DFT results

crystal; space group; case; method; remark; result
monoclinic Sc2TiSiO7(0 1 0) surface; Cm, No. 8; 4.3 Å thick film; PBE; -; E_vac − E_VBM 5.30 eV
NiCu5; -; (010)-oriented slab, approximately 11 Å thick; PBEsol; -; work function 4.72 eV
orthorhombic ordered GaP0.4As0.6(1 0 0) surface; Imm2, No. 44; 7.9 Å thick film; r2SCAN; -; "average nearest-neighbor distance 2.373 Å; z_max − z_min of the slab's atomic positions 6.523 Å; shortest interatomic distance 2.322 Å"
fcc Ir(1 1 0) surface; Fm-3m, No. 225; 8.2 Å thick film; PBEsol; -; surface energy 3.35 J m-2
monoclinic Al3PAsSb; Cm, No. 8; Sb-site Ge, 1 out of 6; PBEsol; doubtful; substitution energy 0.64 eV
Nb2WCN2; Amm2; -; SevenNet-l3i5 (machine-learned potential); -; E_form -0.48 eV/atom
Y2Si3N4O3 melilite(1 0 0) surface; -; 11.4 Å thick film; PBE0@PBE; -; electron affinity χ 2.15 eV
trigonal ScGe2SbTe5; P3m1, No. 156; neutral Ge on the Sb site, 36-site supercell; rVV10; -; "mean radial displacement of the defect's first coordination shell (positive outward) -0.049 Å; maximum change in position of a host atom 0.094 Å"